Calculated properties

WC run on Heusler SnMnNi2 in Fm-3m, #225 finished: density of states within about 0.2 eV of the Fermi level = 0.625 states/eV per atom, mean Fermi velocity = 4.602 10⁵ m/s, spin polarisation near the Fermi level = -24.10 %, largest spin moment on one atom = 3.743 μB
r²SCAN run on Li-In compound Li5In4 in P-3m1, #164 finished: density of states within about 0.2 eV of the Fermi level = 0.154 states/eV per atom
PBE run on AuSbTe2 in R3m, #160, (11-20) facet, 6.2 Å slab finished: density of states within about 0.2 eV of the Fermi level = 0.500 states/eV per atom
r²SCAN run on HfTi3N4 in C2/m finished: density of states within about 0.2 eV of the Fermi level = 0.393 states/eV per atom
PBE run on Fe3C2 (iron carbide) in I4/mmm, #139, (110) facet, 8.0 Å slab finished: density of states within about 0.2 eV of the Fermi level = 0.697 states/eV per atom, spin polarisation near the Fermi level = -48.51 %, largest spin moment on one atom = 2.026 μB
r2SCAN+D3(BJ) run on silver subfluoride (Ag2F), (10-10) facet, 5.1 Å slab finished: density of states within about 0.2 eV of the Fermi level = 0.193 states/eV per atom
PBE+D3(BJ) run on TaMoSe4 in C2/m, sheet, 2 layers finished: density of states within about 0.2 eV of the Fermi level = 0.588 states/eV per atom
PBEsol run on δ-SnAu in P63/mmc, #194, (11-20) facet, 4.3 Å slab finished: density of states within about 0.2 eV of the Fermi level = 0.433 states/eV per atom
PBEsol run on Ni-Cu-Sn compound Ni2CuSn in Ama2, #40, (100) facet, 6.4 Å slab finished: density of states within about 0.2 eV of the Fermi level = 0.642 states/eV per atom
PBEsol run on PtZnGa2Al2 in R3m, (010) surface, 6.3 Å film finished: density of states within about 0.2 eV of the Fermi level = 0.467 states/eV per atom
LDA run on Nb2N3 (niobium nitride) in P-3m1, #164, (10-10) facet, 10.4 Å slab finished: density of states within about 0.2 eV of the Fermi level = 0.296 states/eV per atom
PBE run on TaVC2 in P4/mmm finished: density of states within about 0.2 eV of the Fermi level = 0.492 states/eV per atom, mean Fermi velocity = 5.308 10⁵ m/s
r²SCAN run on NiPdGeSi in Pmm2, #25, (110) facet, 9.3 Å slab finished: density of states within about 0.2 eV of the Fermi level = 0.261 states/eV per atom
PBEsol run on HfTiNbN3 (hafnium titanium niobium nitride) in I4mm, #107 finished: density of states within about 0.2 eV of the Fermi level = 0.365 states/eV per atom
PBEsol run on LuNi2B2C in I4/mmm, (100) surface, 6.9 Å film finished: density of states within about 0.2 eV of the Fermi level = 0.500 states/eV per atom
PBEsol run on δ-tungsten mononitride, (11-20) facet, 10.0 Å slab finished: density of states within about 0.2 eV of the Fermi level = 0.483 states/eV per atom
PBE run on AlGaNAs in P3m1, #156 finished: density of states within about 0.2 eV of the Fermi level = 0.100 states/eV per atom
PBE run on SrCdSi3 (strontium cadmium silicide) in I4mm, #107, (100) facet, 9.3 Å slab (remark: doubtful) finished: density of states within about 0.2 eV of the Fermi level = 0.508 states/eV per atom
PBEsol run on Li-Mg compound LiMg7 in P-6m2, #187 finished: density of states within about 0.2 eV of the Fermi level = 0.368 states/eV per atom
r²SCAN run on Ru-Pt compound RuPt in P-6m2, #187, (11-20) facet, 9.6 Å slab (remark: doubtful) finished: density of states within about 0.2 eV of the Fermi level = 1.426 states/eV per atom
PBE run on full-Heusler CrCo2Si, (110) facet, 4.0 Å slab finished: density of states within about 0.2 eV of the Fermi level = 1.205 states/eV per atom, spin polarisation near the Fermi level = 47.18 %, largest spin moment on one atom = 2.337 μB
PBEsol run on FeCrSi2 (iron chromium silicide) in P21, #4, (001) facet, 9.0 Å slab finished: density of states within about 0.2 eV of the Fermi level = 0.895 states/eV per atom, spin polarisation near the Fermi level = 3.60 %, largest spin moment on one atom = 1.716 μB
PBE run on La-Ga compound LaGa2, slab model of the (10-11) surface, thickness t ≈ 9 Å finished: density of states within about 0.2 eV of the Fermi level = 0.682 states/eV per atom
RPBE+D3 run on rock-salt tin arsenide in Fm-3m, #225, (001) facet, 14.3 Å slab (remark: doubtful) finished: density of states within about 0.2 eV of the Fermi level = 0.413 states/eV per atom
PBE run on HfVSi4 (hafnium vanadium silicide) in Amm2, #38, (010) facet, 7.1 Å slab finished: density of states within about 0.2 eV of the Fermi level = 0.417 states/eV per atom
PBE run on orthorhombic iridium monosilicide, (001) facet, 9.4 Å slab finished: density of states within about 0.2 eV of the Fermi level = 0.510 states/eV per atom
LDA run on B20 manganese monosilicide in P213, #198 finished: density of states within about 0.2 eV of the Fermi level = 0.681 states/eV per atom, spin polarisation near the Fermi level = -40.51 %, largest spin moment on one atom = 1.099 μB [experiment: ordered moment 0.4 μB (cubic B20, for Mn, helimagnetic ordered state)]
PBEsol run on Ir3Pt in Pmmn, (010) surface, 7.7 Å film finished: density of states within about 0.2 eV of the Fermi level = 1.364 states/eV per atom
PBE run on Zr2TiN3 (zirconium titanium nitride) in P-3m1, #164, (10-10) facet, 10.9 Å slab finished: density of states within about 0.2 eV of the Fermi level = 0.373 states/eV per atom
r2SCAN+SOC run on YRu2P2 (yttrium ruthenium phosphide) in I4/mmm, #139, (100) facet, 8.0 Å slab finished: density of states within about 0.2 eV of the Fermi level = 0.526 states/eV per atom
PBEsol run on B20 nickel monosilicide in P213, #198, (110) facet, 9.5 Å slab finished: density of states within about 0.2 eV of the Fermi level = 0.407 states/eV per atom
LDA run on NbWS4 (niobium tungsten sulfide) in Pm, #6, free-standing 2D crystal, layer count 1 finished: density of states within about 0.2 eV of the Fermi level = 0.491 states/eV per atom